- aqueous [CrF(H2O)5]²⁺, octahedral, quartet: B3LYP-D4/C-PCM with no outer waters interatomic distance between bonded chromium and fluorine atoms 1.823 angstrom, distance from Cr to the nearest coordinated water oxygen 2.005 angstrom, max. chromium–water bond length r(Cr–Ow) 2.040 angstrom
- aqueous-phase [CrF2(H2O)3], square pyramidal, quintet: B3LYP-D4/C-PCM with no outer waters interatomic distance between bonded chromium and fluorine atoms 1.934 angstrom, distance from Cr to the nearest coordinated water oxygen 2.112 angstrom, max. chromium–water bond length r(Cr–Ow) 2.447 angstrom
- aqueous [CrF(OH)(H2O)4]⁺, octahedral, quartet: B3LYP-D4/C-PCM with no outer waters interatomic distance between bonded chromium and fluorine atoms 1.852 angstrom, r(Cr-OH) 1.871 angstrom, distance from Cr to the nearest coordinated water oxygen 2.046 angstrom, max. chromium–water bond length r(Cr–Ow) 2.093 angstrom